When Pb$_4$S$_3$Te [Pm$\bar{3}$m] is calculated with HSE06 (remark: doubtful: it includes the strain energy of another functional's geometry), the energy of mixing from PbTe and PbS in the Fm-3m structure is 78.85 meV/atom.